Hg2Zn2S3Te (space group Cm) by HSE12s => calculated E_gap 1.06 eV